Calculated properties

Ag transport along the Σ9 (221) symmetric [1-10]-tilt grain boundary in face-centered cubic Cu by RPBE (remark: the same calculation in r2SCAN missed its lab check) => energy of the substitutional Ag above the most stable state of Ag there 0.00 eV, energy of the pair of substitutional Ag and a vacancy on Cu sites above the most stable state of Ag there 0.07 eV, energy of the Ag interstitial or interstitialcy above the most stable state of Ag there 0.77 eV